1. diamond-cubic Ge (space group Fd-3m), Ga on Ge's site next to interstitial O, at the measured lattice, charge -1: r2SCAN (remark: such values missed their lab check; one k-point can split like atoms by about 0.3 eV) initial-state Ge 2p binding-energy shift from the perfect crystal (one atom 1.0 Å from the defect's centre) -0.77 eV, initial-state Ge 2p binding-energy shift from the perfect crystal (one atom 2.8 Å from the defect's centre) -0.44 eV, initial-state Ge 2p binding-energy shift from the perfect crystal (mean over 2 atoms 3.1 Å from the defect's centre) -0.46 eV, initial-state Ge 2p binding-energy shift from the perfect crystal (mean over 2 atoms 3.3 Å from the defect's centre) -0.52 eV, initial-state Ge 2p binding-energy shift from the perfect crystal (mean over 2 atoms 3.7 Å from the defect's centre) -0.27 eV, initial-state Ge 2p binding-energy shift from the perfect crystal (one atom 3.8 Å from the defect's centre) -0.50 eV